the reaction CH3CH2C(O)CCHCCHCH* → CH3CH2C(O)CCHC* + C2H2* on Mo(110) | RPBE//rev-vdW-DF2 (remark: the barrier may be too low, as DFT didn't follow the whole path) | forward activation barrier from the adsorbed reactant: 0.70 eV